PET-OMat-S (machine-learned potential) gives the (100) surface of C54 TiSi2 [Fddd] (7.2 Å film) a surface energy σ of 2.01 J/m2.

GGA-PBEsol predicts that the (10-11) surface of RhPd [R-3m] (4.7 Å film) has a mean nearest-neighbour (NN) spacing of 2.594 Å, a film thickness measured between the outermost atomic centers of 3.785 Å and a smallest interatomic separation of 2.552 Å.

PET-MAD-S 1.6 (machine-learned potential) predicts that ordered TiSi0.5Ge0.5(010) surface [P21/m, monoclinic] (5.4 Å thin film) has a surface energy σ of 1.80 J/m2.

GGA-PBEsol gives niobium-site vanadium in tantalum niobium carbide (TaNbC) [P3m1, trigonal] (25% V substitution) a near-Fermi-level density of states (DOS, window half-width ≈ 0.4 eV) of 0.415 states/eV per atom.